DFT results

Crystal; Symmetry; Method; Remark; Result
thallium terbium holmium sulfide Tl2TbHoS4; P2/m, no. 10; HSE06; 4f levels left out; "computed least direct gap 2.35 eV; computed band gap with spin-orbit coupling 1.89 eV; computed least direct gap with spin-orbit coupling 2.32 eV"
intermetallic TaNiRuZn; F-43m, no. 216; r²SCAN; -; net spin moment (with spin-orbit coupling) 0.05 μB per formula unit
lithium molybdenum chloride LiMo6Cl13; P-1, no. 2; r2SCAN+U; -; bulk modulus 8 GPa
intermetallic GdNi2Hg; Pmma, no. 51; r²SCAN; -; "mean Bader basin volume (Gd) 17.5 Å³; mean Bader basin volume (Ni) 13.3 Å³; mean Bader basin volume (Hg) 25.7 Å³"